Simulation summary

one oxygen atom on free-standing monolayer hexagonal BN with a four-atom pore made by removing one N and its three neighbours, at its deepest site by r2SCAN+rVV10 (remark: bonds of the sheet break open) → distance from the sheet's mid-plane 0.01 Å, Bader charge of O -0.27 e, magnetic moment in the PAW sphere of O 0.28 μB, shortest distance from the guest O to the sheet's N 1.39 Å, largest displacement of an atom of the sheet 0.38 Å, net spin moment 2 μB
one Si atom on free-standing graphene with a four-atom hole (one C and its three neighbours), at the transition state for passing through by r2SCAN+rVV10 (remark: bonds of the sheet break open) → distance from the sheet's mid-plane 0.01 Å, Bader charge of Si 1.86 e, magnetic moment in the PAW sphere of Si 0.39 μB, shortest distance from the guest Si to the sheet's C 1.73 Å, largest displacement of an atom of the sheet 0.48 Å, deformation energy of the sheet 2.11 eV
Sc single atom + V_Se(top) + V_Se(bottom), nearest pair, in free-standing 1T-PtSe2 monolayer, where it lands by r2SCAN+rVV10 (remark: this method missed its lab check) → distance from the sheet's mid-plane 1.25 Å
Na adatom on freestanding pristine 1H-WSe2 monolayer, biaxially stretched by 6%, at the transition state for passing through by r2SCAN+rVV10 → distance from the sheet's mid-plane 0.44 Å, Bader charge of Na 0.80 e, Hirshfeld moment of Na 0.04 μB, net spin moment 1 μB, shortest Na-Se distance 2.53 Å, shortest Na-W distance 2.65 Å
one Se atom on free-standing graphene with a divacancy, at the transition state for passing through by r2SCAN+rVV10 (remark: bonds of the sheet break open) → distance from the sheet's mid-plane 0.01 Å, Bader charge of Se 0.84 e, magnetic moment in the PAW sphere of Se 0.00 μB, shortest distance from the guest Se to the sheet's C 1.93 Å, largest displacement of an atom of the sheet 0.50 Å, deformation energy of the sheet 3.00 eV